- amorphous SiO2, one NO molecule: transition-state theory on r2SCAN on r2SCAN+rVV10 geometries (remark: not checked against measurements; a learned potential made the glass; the search can miss sites where the gas takes an electron or reacts; uncertain by an order of magnitude or more; a real film may be far more permeable) common logarithm of the infinite-dilution permeability in mol m⁻¹ s⁻¹ Pa⁻¹ at T = 25 °C (median of 5 supercells) -29.5, common logarithm of the infinite-dilution permeability in mol m⁻¹ s⁻¹ Pa⁻¹ at T = 200 °C (median of 5 supercells) -24.3, common logarithm of the infinite-dilution permeability in mol m⁻¹ s⁻¹ Pa⁻¹ at T = 400 °C (median of 5 supercells) -21.6, common logarithm of the infinite-dilution permeability in mol m⁻¹ s⁻¹ Pa⁻¹ at T = 900 °C (median of 5 supercells) -18.7